{"compound": "In3Al6CN8", "space_group": "No. 1", "system": "middle pair", "method": "r²SCAN+D4", "remark": "doubtful: it includes the strain energy of another functional's geometry", "interaction energy of the pair (negative for attraction) [eV]": -0.226}